DFT results

1. BeZn4S4Te (space group R3m): MACE-MPA-0 (machine-learned potential) lowest Γ-point phonon frequency excluding acoustic modes (imaginary reported as negative) 35.05 cm^-1